Calculated properties

r2SCAN+rVV10 predicts that tris(acetylacetonato)rhodium adsorbed on bare TiN(100) (1.78 nm² cell) (remark: crowded by its periodic images; the adsorbed molecule has a nearly broken bond) has a change in the surface-normal dipole moment per cell on adsorption, positive if its positive end is on the vacuum side of 0.10 e Å, a Δφ on adsorption of -0.13 eV, a ΔE_ZPE of adsorption of -0.16 eV and an adsorption entropy ΔS_ads at 250 °C and 1 bar, harmonic approximation of -221 J/(mol K). r2SCAN+rVV10 predicts that H2O adsorbed on a full inhibitor layer of 1-octanethiol (bound by OctSH + OH* → C8H17S* + H2O; 4.2 per nm²) on amorphous HfO2 surface with an OH density of 6.7 nm⁻² (1.19 nm² surface unit cell) (remark: one patch of a glass that a learned potential made) has a change in the surface-normal dipole moment per cell on adsorption, positive if its positive end is on the vacuum side of 0.01 e Å, a ΔE_ZPE of adsorption of 0.11 eV and an adsorption entropy ΔS_ads at 250 °C and 1 bar, harmonic approximation of -156 J/(mol K). r2SCAN+rVV10 predicts that bis(1-dimethylamino-2-propoxo)nickel adsorbed on amorphous SiO2 surface with an OH density of 4.1 nm⁻² (1.45 nm² surface unit cell) (remark: one patch of a glass that a learned potential made; the slab has a lower form) has a change in the surface-normal dipole moment per cell on adsorption, positive if its positive end is on the vacuum side of 1.05 e Å, a ΔE_ZPE of adsorption of 0.01 eV and an adsorption entropy ΔS_ads at 250 °C and 1 bar, harmonic approximation of -213 J/(mol K).